Compound; Space group; Theory; Volume [Å3/atom]
BaCa3Rh8In4; R-3m; SevenNet-l3i5 (machine-learned potential); 22.8
Rh2Pt3; I4/mmm; PET-MAD-S 1.6 (machine-learned potential); 14.7
GeSbSe3; R-3, #148; r²SCAN+D3(BJ); 26.7
K4Pd2H6BrCl; Imm2; HSE; 19.9